Calculated properties

- SiHCl3* → SiHCl2* + Cl*, Co/Si-terminated CoSi(100), 0.6 iPr-dad nm⁻² precoverage, 1.56 nm² cell, iPr-dad: 1,4-diisopropyl-1,4-diazabutadiene: harmonic transition-state theory on r2SCAN+rVV10//rev-vdW-DF2 (remark: the same calculation in rev-vdW-DF2 missed its lab check on clean surfaces' barriers; the energy of spin polarization is rev-vdW-DF2's; the slab's lower magnetic state isn't used) log10 of the forward rate constant in s⁻¹ (200 °C) 7.6, log10 of the forward rate constant in s⁻¹ (300 °C) 8.5, log10 of the forward rate constant in s⁻¹ (400 °C) 9.2, log10 of the backward rate constant in s⁻¹ (300 °C, per site at unit coverages) 4.2, log10 of the reaction probability per collision from the gas (300 °C, if the layer doesn't block it) 0.0